* BiSb3O6 (Pc, monoclinic): PBEsol cell volume per atom 16.7 Å^3/atom
* ZnNi2Cu3 (P6/mmm, hexagonal): HSE06 cell volume per atom 12.9 Å^3/atom
* ordered GaSb0.25As0.75 (Cm, monoclinic): r²SCAN+D3(BJ)-ATM cell volume per atom 23.9 Å^3/atom
* CaMnF6 (R-3), +0.5% biaxial strain in the (0001) plane: HISS cell volume per atom 15.9 Å^3/atom
* Ag2CdGeS2Te2 (C2, monoclinic): HSE06 cell volume per atom 27.4 Å^3/atom
* Ta5Mo (P2/m, monoclinic): HSEsol+SOC cell volume per atom 17.2 Å^3/atom
* Y2AgO2 (Fmmm, orthorhombic): r²SCAN cell volume per atom 18.2 Å^3/atom
* Cd2ZrO4 (Imma, orthorhombic): r²SCAN+D3(BJ) cell volume per atom 14.1 Å^3/atom